Simulation summary

We ran r²SCAN on O_i in V2N (divanadium nitride) (space group P-31m) (other low-energy O position, neighbour shell 6 V/1 N, with host N displaced from ideal sites, 1.89 Å from the nearest ideal V site) and found that its minimum O-V distance is 1.97 Å, its minimum O-N distance is 2.50 Å and its shortest O–V_N distance is 2.1 Å.